Computed values

HSE06 gives Al3PdTaTi (Amm2) a lowest optical-branch frequency at the BZ center (negative for an imaginary mode) of 92.50 cm-1.

PBEsol predicts that C6NbTa5 (P-3m1) has a lowest optical-branch frequency at the BZ center (negative for an imaginary mode) of 82.77 cm-1, a basal-plane resistivity due to electron-phonon scattering at 300 K of 17.06 micro-ohm cm, a ρ_c (phonon-limited, 300 K) of 17.80 micro-ohm cm, a λ of 0.769 and an electron mean free path λ (300 K) of 4.474 nm.